Calculations on CsICl2 (R-3m) with r²SCAN yield a maximum zone-centre vibrational frequency of the computational cell of 262.0 1/cm.
Calculations on orthorhombic GeS (Pnma) with rVV10 yield a maximum zone-centre vibrational frequency of the computational cell of 308.5 1/cm.